Simulation summary

InYSe₃(100) slab (P2₁/m), d_slab = 13.9 Å / HSE06 / ionization energy 6.18 eV
NiS2 (P21/c), sheet, 4 layers / optB88-vdW / ionization energy 5.03 eV
AuCsSe₂S(001) slab (C2/c), d_slab = 10.6 Å / LDA / ionization energy 5.05 eV
YSr₂SbO₆(11-20) slab (R-3), d_slab = 5.9 Å / r²SCAN / ionization energy 5.67 eV
Zn₃Mg₂Se₂Te₃(11-20) slab (R3m), d_slab = 8.5 Å / EV93 / ionization energy 5.18 eV
Ga4SiO8 (C2/m), (001) surface, 7.5 Å film / BEEF-vdW / ionization energy 6.91 eV
AgRaSF(100) slab (P4/nmm), d_slab = 8.6 Å / HSE06 / ionization energy 4.61 eV
Sr₂GeO₄(010) slab (Fddd), d_slab = 7.8 Å / HISS / ionization energy 7.01 eV
HgNa₂K₂As₂(11-20) slab (R-3m), d_slab = 13.3 Å / BLYP / ionization energy 2.37 eV
IrCs₂ClBr₅(100) slab (I4mm), d_slab = 14.7 Å / r²SCAN / ionization energy 6.15 eV
InGa3Se4 (P2/m), sheet, 2 layers / PBEsol+D3(BJ) / ionization energy 5.42 eV
SnMgO₂ (Pmm2), 2D slab, 2 monolayers / HISS (remark: doubtful) / ionization energy 4.24 eV
epsilon-InSe, 2D slab, 1 monolayer / PBEsol+D3 / ionization energy 5.97 eV
Sn₂Pt₃SeS₉ (Cm), 2D slab, 2 monolayers / HSE06+D3(BJ) (remark: doubtful) / ionization energy 6.45 eV
Zn₂CdSTe₂(100) slab (Imm2), d_slab = 12.6 Å / MGGAC / ionization energy 5.90 eV
In3Al2P3Sb2 (Cm), (010) surface, 8.4 Å film / HSE06 / ionization energy 5.56 eV
PdNa₂H₆(111) slab (Fm-3m), d_slab = 4.2 Å / HSE06 / ionization energy 6.33 eV
BiCa₂Sb(11-20) slab (R3m), d_slab = 9.8 Å / r2SCAN+SOC / ionization energy 3.76 eV
AuCaP(11-20) slab (P6₃/mmc), d_slab = 6.3 Å / AM05 / ionization energy 3.87 eV
Ga₄CdSb₄S(11-20) slab (R3m), d_slab = 6.4 Å / r²SCAN / ionization energy 5.01 eV
Zn₃Hg₂Se₄Te(010) slab (R3m), d_slab = 6.3 Å / HSE03 / ionization energy 5.85 eV
CaCs₂Cl₂I₂(100) slab (I4/mmm), d_slab = 5.4 Å / HSE03 / ionization energy 6.21 eV
KLiPdCl6 (P312), (11-20) surface, 6.3 Å film / HSE06 / ionization energy 7.60 eV
GaInNAs(110) slab (Pmc2₁), d_slab = 13.2 Å / HSE06 / ionization energy 5.51 eV